formula	system	theory	remark	In 3d5/2 core-level binding energy (CLBE, from the surface's pre-adsorption vacuum level, aligned to one measured peak) [eV]
wurtzite ZnO(10-10) fluorinated to 11.9 F/nm²	In atom (in C2H6In; bonded to 2 C, and to O and F of the surface) of reacted InMe3 (split into C2H6In (on F and O) and CH3 (on Zn)), at a coverage of 0.75/nm²	HSE06 ΔSCF on r²SCAN+rVV10 geometries	its lab check passed, but had no case like this; the surface is metastable, as it has a lower form; its calibration, in a metal, may not carry over; other products may be lower	451.42
pristine bixbyite-type In2O3(111)	surface In atom (bonded to 5 O, and to N of the adsorbate; 1.0 Å below the adsorbate-free surface's top heavy atom; one of 2 alike) beside intact adsorbed Hf(NMe2)4, at a coverage of 0.56/nm²	r²SCAN ΔSCF on r²SCAN+rVV10 geometries	its lab check passed, but had no case like this; its calibration, in a metal, may not carry over	449.43